First-principles data

Within v2-sregTM, TiTa2Si2Ge4 in C2 is found to have a density of states within about 0.4 eV of the Fermi level of 0.288 states/eV per atom.
Within HSE, triclinic Ba2Ru7O18 in P-1 (remark: doubtful: it includes the strain energy of another functional's geometry) is found to have a formation energy of -1.19 eV/atom.
The (101) face of tetragonal MoCo8 in I4/mmm (12.7 Å film) was studied in BEEF-vdW (remark: doubtful), where its density of states within about 0.2 eV of the Fermi level equals 1.282 states/eV per atom, its spin polarisation near the Fermi level equals -56.33 % and its largest spin moment on one atom equals 1.643 μB.
A neutral La vacancy in LaIr2Ge in I41/amd (32-atom cell) was studied in GGA-PBEsol, where its density of states within about 0.4 eV of the Fermi level equals 0.498 states/eV per atom.
Within PET-MAD-S 1.6 (machine-learned potential), Sr2BiI in R-3m is found to have a lowest optical phonon at the zone centre (negative if imaginary) of 46.39 cm⁻¹.
The (11-20) face of rhombohedral Y5N in R-3m (6.9 Å film) was studied in v2-sregTM, where its work function equals 3.07 eV.
orthorhombic Mg2Zn5Te7 in Imm2 was studied in DSH, where its calculated widest gap near the Fermi level equals 2.786 eV and its calculated gap between filled and empty levels equals 2.786 eV.
Within r²SCAN, tetragonal Al2BP2As in I-4m2 is found to have a lattice constant a of 3.656 Å and a lattice constant c of 16.26 Å.
The (001) face of orthorhombic MgZrRh in Pnma (12.2 Å film) was studied in r²SCAN, where its work function equals 3.45 eV.
Within GGA-PBEsol, SrIn2I4 in C2/m is found to have a bulk modulus of 11 GPa.
Within PET-OMat-S (machine-learned potential), tetragonal SrInP in P4/nmm is found to have a formation energy of -0.72 eV/atom.
Within DD-r²SCANH, Ge substituting for O (4-fold site) in Ca2Ga2O5 in Ima2 (1 in 20) is found to have a calculated widest gap near the Fermi level of 3.138 eV, a calculated gap between filled and empty levels of 3.138 eV, a net spin moment of the cell of 2 μB and a largest spin moment on one atom of 0.630 μB.
Within OFR2, orthorhombic VS in Pnma is found to have a density of states within about 0.2 eV of the Fermi level of 0.911 states/eV per atom.
Mn substituting for Zr (8-fold site) in Zr5Ge3 in P63/mcm (1 in 20) was studied in GGA-PBEsol, where its substitution energy equals 1.57 eV.
Within LDA, Ni2Fe2CoPd2 in Pm is found to have a density of states within about 0.4 eV of the Fermi level of 1.175 states/eV per atom, a spin polarisation near the Fermi level of -54.93 % and a largest spin moment on one atom of 2.704 μB.
Within r²SCAN, Fe substituting for Ir (next to 3 Al and 6 Th) in ThIrAl in P31m (1 in 9) is found to have a lattice constant a of 7.147 Å, a lattice constant c of 4.157 Å, a mean distance from the doped site to its 9 nearest neighbours of 2.896 Å and a change in volume per atom of -1.049 %.
A neutral Ta-on-Te antisite (next to 3 Cu and 1 Ta) in Cu6TaVTe8 in P-4m2 (32-atom cell) was studied in MS1, where its net spin moment of the cell equals 1 μB and its largest spin moment on one atom equals 0.524 μB.
Within v2-sregTM, the (100) face of tetragonal InSn3 in I4/mmm (9.3 Å film) is found to have a work function of 4.02 eV.
A neutral ruthenium vacancy (V_Ru) (next to 6 Ru and 8 Ti) in tetragonal ScTi2Ru3 in P4/mmm (54-atom cell, from the pure elements) was studied in MACE-MPA-0 (machine-learned potential), where its formation energy equals 2.79 eV.
Within HSE, niobium incorporated on the vanadium sublattice (Nb_V) in A15 V3Ni (1 in 24) is found to have a substitution energy of 0.41 eV.
Within r²SCAN+D3(BJ), the (010) surface of Rb2PdO2 in Cmc21 (11.2 Å film) is found to have a calculated band gap of 0.60 eV.
Within HISS, a neutral boron interstitial defect (B_i) in tetragonal Y2Ir4GeSi3 in P-4m2 (30-atom cell) is found to have a density of states within about 0.4 eV of the Fermi level of 0.285 states/eV per atom.
tetragonal Fe7Ir in I4/mmm was studied in BEEF-vdW, where its density of states within about 0.2 eV of the Fermi level equals 0.781 states/eV per atom, its spin polarisation near the Fermi level equals 20.72 % and its largest spin moment on one atom equals 2.599 μB.
Within HSE, triclinic ThTlTe2Cl in P-1 is found to have a calculated widest gap near the Fermi level of 1.984 eV and a calculated gap between filled and empty levels of 1.984 eV.